{"formula": "Ga1 Hf2 Zn2", "sg": "Cmmm", "xc": "r²SCAN", "bulk modulus B0 [GPa]": 124}
{"formula": "Fe1 La1", "sg": "R-3m", "xc": "r2SCAN+rVV10", "hyperbolic bandwidth [eV]": 0.00, "average imaginary part of the interband relative permittivity (800–2500 nm)": 43}
{"formula": "C10H18P2Pb", "sg": "C2/c", "xc": "r2SCAN+rVV10", "splitting of the top two valence bands [eV]": 0.13}
{"formula": "F6 Ga1 Rb2 V1", "sg": "R-3m", "xc": "r2SCAN+U", "enthalpy of formation [eV/atom]": -2.85}
{"formula": "F7 Fr2 Tc1", "sg": "C2/c", "xc": "r²SCAN", "Tc–F nearest-neighbor distance [Å]": 1.92, "Fr–F nearest-neighbor distance [Å]": 2.97}
{"formula": "LaBS3", "sg": "P21/m", "xc": "r2SCAN shifted to the HSE06 gap", "zero-frequency electronic refractive index": 2.42, "high-frequency dielectric constant": 5.88, "real refractive index (589 nm)": 2.58, "birefringence in the long-wavelength limit": 0.339, "refractive-index anisotropy at 589 nm": 0.422, "photon energy hν at the 1 per micron onset of direct absorption [eV]": 2.89}
{"formula": "Ag4 Ga8 La1", "sg": "I4/mmm", "xc": "r²SCAN", "4s-projected electron count per Ga site in the occupied bands": 1.2, "band center ε_4s − EF of occupied Ga states [eV]": -6.17, "4p-projected electron count per Ga site in the occupied bands": 2.1, "band center ε_4p − EF of occupied Ga states [eV]": -3.82}
{"formula": "Fe1 Ga1 O6 Te1", "sg": "P-31c", "xc": "r2SCAN+U shifted to the HSE06 gap", "photon energy hν at the 1 per micron onset of direct absorption [eV]": 3.57, "calculated absorption onset relative to the band gap [eV]": 0.09, "photon energy hν at the 10 per micron onset of direct absorption [eV]": 3.74, "direct absorption coefficient at 589 nm [per μm]": 0.00, "ideal solar cell efficiency for a 0.5 μm thick absorber with direct absorption only [%]": 1.0}
{"formula": "Au1 Sb1 Zn1", "sg": "F-43m", "xc": "r²SCAN", "remark": "metallic, and in good metals electrons carry most of the heat", "Pugh's ductility index (B/G)": 6.96, "longitudinal sound velocity [km/s]": 3.28, "S-wave velocity VS [km/s]": 1.14, "average acoustic velocity [km/s]": 1.29, "θD [K]": 138, "κph,min [W/mK]": 0.40}
{"formula": "F9 Sr1 Tl3 Zn2", "sg": "P-3m1", "xc": "r²SCAN", "r2SCAN-calculated gap in the absence of spin-orbit effects [eV]": 4.44}
{"formula": "B1 Co2 Ga2 La1", "sg": "P4/mmm", "xc": "r²SCAN", "average imaginary part of the interband relative permittivity (800–2500 nm)": 26}
{"formula": "Hf1 Pd12 Sn3", "sg": "P4/mmm", "xc": "r²SCAN", "Im ε_inter at ħω = 3 eV": 13, "Im ε_inter at ħω = 5 eV": 6.9}
{"formula": "Ce1 O6 Th2", "sg": "P-3m1", "xc": "r²SCAN", "mean Bader atomic volume of cerium [Å3]": 15.3, "mean Bader atomic volume of thorium [Å3]": 17.0, "mean Bader atomic volume of oxygen [Å3]": 13.2}
{"formula": "NiRhSn2", "sg": "Pnnm", "xc": "r²SCAN", "unscreened Drude plasma energy [eV]": 5.87, "lowest of the three principal unscreened plasma energies [eV]": 4.23, "lowest plasmon energy ħω_pl [eV]": 15.15, "−Re(ε)/Im(ε) at a wavelength of 633 nm": 0.56, "solar absorptivity of the opaque material [%]": 37, "T_lum (film thickness 10 nm) [%]": 38}
{"formula": "Au1 O2 Rb1 Tl2", "sg": "Pnnm", "xc": "r2SCAN+rVV10", "principal component of the electric field gradient at the rubidium site [×10²¹ V/m²]": -8.97, "EFG asymmetry parameter η at the Rb site": 0.97, "size of the Rb NMR quadrupolar coupling CQ [MHz]": 29.0, "highest nuclear quadrupole resonance frequency of rubidium [MHz]": 16.6, "principal component of the electric field gradient at the thallium site [×10²¹ V/m²]": 47.6, "EFG asymmetry parameter η at the Tl site": 0.24}
{"formula": "Y6As2PTe3", "sg": "C2/m", "xc": "r2SCAN+rVV10", "bulk modulus B0 [GPa]": 76}
{"formula": "Cd1 In2 Se2 Te2", "sg": "P1", "xc": "r2SCAN+rVV10", "centroid of the occupied Te 5s PDOS (E_VBM = 0) [eV]": -10.58, "5p-projected electron count per Te site in the occupied bands": 4.5, "centroid of the occupied Te 5p PDOS (E_VBM = 0) [eV]": -1.94, "4p-projected electron count per Se site in the occupied bands": 4.7, "centroid of the occupied Se 4p PDOS (E_VBM = 0) [eV]": -2.35}
{"formula": "Br4 I3 S1 V3", "sg": "Cm", "xc": "r2SCAN+U+rVV10", "magnetic moment [μ_B/atom]": 0.55}
{"formula": "C12H16Cl2N4Ni", "sg": "P21/c", "xc": "r2SCAN+rVV10", "μ_0M_s [T]": 0.068}
{"formula": "In4 Ni1 Pt2", "sg": "R-3m", "xc": "r²SCAN", "unscreened Drude plasma energy [eV]": 5.96, "lowest of the three principal unscreened plasma energies [eV]": 5.59, "lowest plasmon energy ħω_pl [eV]": 11.86, "−Re(ε)/Im(ε) at a wavelength of 633 nm": 0.63, "solar absorptivity of the opaque material [%]": 30, "T_lum (film thickness 10 nm) [%]": 28}
{"formula": "Cu2MnAsO6", "sg": "P1", "xc": "r2SCAN+U shifted to the HSE06 gap", "n (λ = 589 nm, E at 17° to a)": 2.32, "RI at 589 nm (46° from the c axis)": 2.49, "refractive index n for 589 nm light polarised in a different direction, also at 46° to [001]": 3.13}
{"formula": "SrRuIr2Ga4", "sg": "R-3m", "xc": "r²SCAN", "real relative permittivity (n² − k²) at 633 nm": 2.8, "optical dielectric constant (imaginary part, 633 nm)": 17}
{"formula": "LaGaSi", "sg": "Pmma", "xc": "r²SCAN", "atomic volume [Å³ per atom]": 22.6}
{"formula": "As1 In1 Se1 Zn1", "sg": "R3m", "xc": "r2SCAN+rVV10", "principal component of the electric field gradient at the zinc site [×10²¹ V/m²]": -3.07, "EFG asymmetry parameter η at the Zn site": 0.00, "size of the Zn NMR quadrupolar coupling CQ [MHz]": 9.05, "highest nuclear quadrupole resonance frequency of zinc [MHz]": 2.71, "principal component of the electric field gradient at the indium site [×10²¹ V/m²]": 10.2, "EFG asymmetry parameter η at the In site": 0.00}